First-principles data

With r²SCAN, we obtain for the (001) face of orthorhombic nickel monosilicide [Pnma, #62] (slab thickness = 8.3 Å) a mean nearest-neighbor separation of 2.254 Å, a vertical distance between the film's topmost and bottommost nuclei of 6.859 Å and a closest atom–atom distance of 2.218 Å.
With r²SCAN+D3(BJ), we obtain for a two-dimensional (2D) nanosheet of 3R-tungsten disulfide [R3m, #160] (3 ML) a mean nearest-neighbor separation of 2.406 Å, a thickness between the outermost atoms of 15.55 Å and a mean interlayer spacing ⟨d⟩ of 6.212 Å.